First-principles data

At the DFT-r2SCAN level, the (221) surface plane of N1 Sc3 Zr1 (Pm-3m) shows a surface energy of 1.55 J m⁻².

At the DFT-r2SCAN level, the (20-1) surface plane of Ga19 Ir1 O40 Sn5 (Cm) shows a surface energy of 0.91 J m⁻².